Calculated properties

| formula | space group | case | theory | result |
|---|---|---|---|---|
| GaZnAgSe$_{3}$ | Cm, No. 8 | - | r²SCAN+rVV10 and r²SCAN | elastic constant (C44) 24.4 GPa; elastic constant (C55) 22.7 GPa; elastic constant (C66) 15.1 GPa; elastic constant (C15) -2.1 GPa; elastic constant (C25) -6.6 GPa; elastic constant (C35) 7.5 GPa |
| SnCrKS$_{4}$ | Pm, No. 6 | at 300 K | DFT (r2SCAN) | median speed (heat carriers along the worst direction) 1.7 km/s; median lifetime (heat carriers along the worst direction) 16 ps |